Calculated properties

compound & space group & system & functional & result \\
\hline
Ga$_{3}$AlN$_{3}$As & P3m1, no. 156 & - & PBE & electronic DOS in a window of about ±0.2 eV centered on the Fermi energy 0.099 states/eV per atom \\
NiTi martensite & - & - & r2SCAN & electronic DOS in a window of about ±0.2 eV centered on the Fermi energy 0.488 states/eV per atom; average Fermi velocity 2.646 10⁵ m/s \\
CoAl$_{4}$ & C2/m, no. 12 & P = 10 GPa & rSCAN & electronic DOS in a window of about ±0.2 eV centered on the Fermi energy 0.350 states/eV per atom \\
Zn$_{2}$PbSb & Pm, no. 6 & - & WC & electronic DOS in a window of about ±0.2 eV centered on the Fermi energy 0.404 states/eV per atom; average Fermi velocity 9.362 10⁵ m/s \\